{"formula": "tetragonal tantalum ruthenium silicide TaRu3Si2(101) slab", "sg": "P4/mmm", "case": "11.1 Å film", "xc": "HSE06", "electronic density of states near the Fermi level (within about 0.2 eV) [states/eV per atom]": 0.287}
{"formula": "Nb2WMo2S10", "case": "V substituting for Mo (site 2 of 2) in a sheet, 1 in 4", "xc": "HSE06", "computed maximum bandgap in the neighbourhood of the Fermi energy [eV]": 1.152, "computed energy gap between occupied and unoccupied states [eV]": 0.000}
{"formula": "tetragonal intermetallic FeCoNi3", "sg": "I4mm", "xc": "PBEsol", "average volume per atom [A^3/atom]": 10.5}
{"formula": "hexagonal hafnium nickel germanide HfNi3Ge2(10-10) slab", "sg": "P6_3/mmc", "case": "10.5 Å film", "xc": "HSE06", "computed E_gap [eV]": 0.00}